DFT-r2SCAN run on Au2PtCs5 (Pbam) finished: mean Bader basin volume (Cs) = 42.2 Å³, mean Bader basin volume (Pt) = 48.9 Å³, mean Bader basin volume (Au) = 51.5 Å³